First-principles data

r²SCAN+rVV10 run on Zn₃F₇ (space group No. 47) finished: ρ = 4.18 g cm⁻³, formation energy with respect to competing phases = 90 meV/atom, E_coh = 3.40 eV/atom, electronic DOS g(EF) = 0.30 per eV per atom